{"formula": "In2Al2AsSb3", "sg": "Imm2", "xc": "PBEsol", "density of states N(E) averaged over approximately EF ± 0.2 eV [states/eV per atom]": 0.477}
{"formula": "2H-SiC", "sg": "P63mc", "case": "started as wurtzite", "xc": "PBEsol", "calculated direct band gap [eV]": 3.859, "experiment": "SiC (3C, F-43m): smallest direct gap = 6.0 eV (298 K)"}